Calculations on Hf(OtBu)4 adsorbed on bare Ru(0001) (coverage 0.63 × 10¹⁴ cm⁻², molecular state) with r²SCAN+rVV10 (remark: this method missed its lab check) yield an adsorption energy E_ads (negative = exothermic) of -2.96 eV.

With RPBE-D3//r²SCAN+rVV10, we obtain for RuO4 on an amorphous SiO2 surface with an Si-CH3 density of 4.1 nm⁻² (coverage 0.69 × 10¹⁴ cm⁻², molecular state) (remark: not checked against measurements; one small patch, and a learned potential made the glass; at best metastable, as a reacted form is lower in r2SCAN+rVV10) an adsorption energy E_ads (negative = exothermic) of -0.57 eV.

With HSE06-D3//r²SCAN+rVV10, we obtain for OH on the fully Si–H terminated Si(110) surface (coverage 0.80 × 10¹⁴ cm⁻², molecular state) (remark: not checked against measurements; a bond of the surface opens) an adsorption energy E_ads (negative = exothermic) of -2.12 eV.

With rev-vdW-DF2//r²SCAN+rVV10, we obtain for amorphous HfO2 with 6.7 F per nm², with adsorbed NH2 (coverage 0.84 × 10¹⁴ cm⁻², molecular state) (remark: not checked against measurements; one small patch, and a learned potential made the glass; the surface is metastable, as it has a lower form; a bond of the surface opens) an adsorption energy E_ads (negative = exothermic) of -1.23 eV.